Calculated properties

CdTe (F-43m) with Cl on 6.25% of the Te sites (9.0×10²⁰ cm⁻³), periodic array of neutral dopants, at the undoped r2SCAN+rVV10 lattice, no spin-orbit coupling | HSE06 on r2SCAN geometries (remark: not checked against measurements) | Fermi level position above the conduction band edge of the undoped host in the rigid-band approximation (RBA) at the same electron count: 1.191 eV | density of states at the Fermi energy for a rigid-band model of the pristine host with equal electron density: 4.8e+21 per eV per cm³
Cl-substituted cubic SrTiO3 (Pm-3m) ([Cl] = 1.0×10²¹ cm⁻³, 2.08% of O sites), periodically repeated neutral dopants, lattice constants fixed at the undoped r2SCAN values, no SOC | TASK on r2SCAN geometries (remark: not checked against measurements; forms that distort the whole host were lower) | Fermi level position above the conduction band edge of the undoped host in the rigid-band approximation (RBA) at the same electron count: 0.137 eV | density of states at the Fermi energy for a rigid-band model of the pristine host with equal electron density: 1.5e+22 per eV per cm³
CdTe (F-43m) with Br on 3.12% of the Te sites (4.5×10²⁰ cm⁻³), periodic array of neutral dopants, at the undoped r2SCAN+rVV10 lattice, no spin-orbit coupling | r²SCAN (remark: not checked against measurements; the Fermi level is uncertain; the sampled k-points may miss some valleys) | electron Fermi energy referenced to the conduction band edge: 0.970 eV
substitutionally Sb-doped MgZnO2 (Pmc21), Sb_Mg on 3.12% of the Mg sites, 6.6×10²⁰ cm⁻³, ordered alloy, periodically repeated neutral dopants, lattice constants fixed at the undoped r2SCAN values, no SOC | TASK on r2SCAN geometries (remark: not checked against measurements) | Fermi level position above the conduction band edge of the undoped host in the rigid-band approximation (RBA) at the same electron count: 0.687 eV | density of states at the Fermi energy for a rigid-band model of the pristine host with equal electron density: 1.6e+21 per eV per cm³
Al-doped cubic ZnS (F-43m) with 1.56% of the Zn sites substituted (4.0×10²⁰ cm⁻³), periodically repeated neutral dopants, lattice constants fixed at the undoped r2SCAN values, no SOC | LAK on r2SCAN geometries (remark: not checked against measurements) | electron Fermi energy referenced to the conduction band edge: 0.673 eV
cubic ZnS (F-43m) with Br on 3.12% of the S sites (8.0×10²⁰ cm⁻³), periodic array of neutral dopants, at the undoped r2SCAN lattice, no spin-orbit coupling | r²SCAN (remark: not checked against measurements; the sampled k-points may miss some valleys) | EF − EC (undoped host with the same number of electrons in jellium): 1.013 eV
3C-SiC crystal (F-43m) with 1.5×10²¹ selenium atoms per cubic centimeter incorporated on 3.12% of its silicon sites, ordered neutral dopants, r2SCAN lattice parameters of the pristine host, site symmetry -43m, spin-orbit coupling neglected | LAK on r2SCAN geometries (remark: not checked against measurements; another form is close in energy, and other methods may prefer it) | Fermi level position above the conduction band edge of the undoped host in the rigid-band approximation (RBA) at the same electron count: 0.940 eV | density of states at the Fermi energy for a rigid-band model of the pristine host with equal electron density: 5.6e+21 per eV per cm³
In-doped wurtzite CdS (P6₃mc) with In on 1.39% of the Cd sites (2.8×10²⁰ cm⁻³), neutral dopants in a periodic supercell, lattice constants fixed at the undoped r2SCAN+rVV10 values, without SOC | LAK on r2SCAN geometries (remark: not checked against measurements) | EF − EC (undoped host with the same number of electrons in jellium): 0.625 eV